Compound  Case  Method  Theoretical largest energy gap near the Fermi level [eV]  Theoretical HOMO-LUMO energy gap ΔEHL [eV]
WSSe  two-dimensional crystal, under -1% of biaxial strain in its plane  LDA  1.737  1.737